A complex of a Ge atom occupying a Ga lattice site and a Mn atom occupying a Ga lattice site in GaN (charge +1, spin 2, about C1 symmetry, nucleus: Ga with 4 N at 1.93 to 1.97 Å, 3.18 Å from the atom with the most spin) was studied in HSE06 (remark: the isotropic part lacks core polarization), where its gallium-69 contact hyperfine constant equals 17.8 MHz and its anisotropic part (A∥ − a_iso)/2 of the ⁶⁹Ga hyperfine interaction equals 1.19 MHz.